Within optB88-vdW//rev-vdW-DF2, the reaction Si3H8* → SiH3SiHSiH3* + H* on Si-terminated IrSi(011) (axes b < a < c) precovered with 2.5 CH2CHCH2 per nm² (1.57 nm² cell) (remark: the same calculation in rev-vdW-DF2 missed its lab check on clean surfaces' barriers; the layer rearranges into a higher form than its reference, and a lower one may exist; an adsorbate has partly split) is found to have an ETS − E(separately adsorbed products) of 2.25 eV. SiHCl₃* → SiHCl₂* + Cl* on Si-terminated NbSi₂(10-12) with 13.7 Si/nm² preadsorbed (1.53 nm² cell) was studied in rev-vdW-DF2 (remark: this method missed its lab check on clean surfaces' barriers; the surface itself rearranges; the layer has a lower arrangement that the search missed), where its ETS − E(separately adsorbed products) equals 1.80 eV. Si₂H₆* → SiH₃SiH₂* + H* on Ni/Si-terminated NiSi(111) with 0.6 iPr-dad per nm² (1.54 nm² cell, iPr-dad: 1,4-diisopropyl-1,4-diazabutadiene) was studied in rev-vdW-DF2 (remark: this method missed its lab check on clean surfaces' barriers), where its ETS − E(separately adsorbed products) equals 1.32 eV and its saddle-point energy with respect to the gaseous reactant equals -0.45 eV. splitting of CH₃OH* into CH₃* and OH* on the (110) face of molybdenum with preadsorbed chlorine at 8.9 × 10¹⁴ cm⁻² (1.12 nm² cell) was studied in RPBE//rev-vdW-DF2 (remark: the layer rearranges into a higher form than its reference, and a lower one may exist), where its ETS − E(separately adsorbed products) equals 1.46 eV and its saddle-point energy with respect to the gaseous reactant equals 2.43 eV. the step MoF* → Mo* + F* on the Si-terminated Mo₃Si(110) surface with a Si precoverage of 14.8 nm⁻² (1.35 nm² cell) was studied in rev-vdW-DF2 (remark: this method missed its lab check on clean surfaces' barriers; the surface itself rearranges; the layer rearranges into a higher form than its reference, and a lower one may exist; an adsorbed state may be short-lived; the layer has a lower arrangement that the search missed; the barrier may be too high, as the path starts above the reactants' lowest state; the saddle has no imaginary mode on a rigid slab; a lower path, on which other bonds change too, may exist), where its ETS − E(separately adsorbed products) equals 0.74 eV. the reaction Si3H8* → SiH3SiHSiH3* + H* on Si-terminated tetragonal WSi2(112) precovered with 9.6 Si per nm² (1.24 nm² cell) was studied in r2SCAN+rVV10//rev-vdW-DF2 (remark: the same calculation in rev-vdW-DF2 missed its lab check on clean surfaces' barriers; the surface itself rearranges), where its ETS − E(separately adsorbed products) equals 1.62 eV. Within optB88-vdW//rev-vdW-DF2, the reaction Al(CH3)3* → Al(CH3)2* + CH3* on Al/Ni-terminated NiAl(110) precovered with 7.5 CH3 per nm² (0.94 nm² cell) (remark: the same calculation in rev-vdW-DF2 missed its lab check on clean surfaces' barriers; the layer rearranges into a higher form than its reference, and a lower one may exist; an adsorbed state may be short-lived; the layer rearranges into a lower form than its reference; the layer has a lower arrangement that the search missed; the barrier may be too high, as the path starts above the reactants' lowest state; the saddle has no imaginary mode on a rigid slab) is found to have an ETS − E(separately adsorbed products) of 0.88 eV. the reaction CH3CH2I* → CH2CH2I* + H* on Ru(0001) precovered with 9.8 CO per nm² (1.02 nm² cell) was studied in rev-vdW-DF2 (remark: this method missed its lab check on clean surfaces' barriers; an adsorbed state may be short-lived; only an estimate, as no saddle converged; further bonds break past the saddle), where its ETS − E(separately adsorbed products) equals 0.40 eV.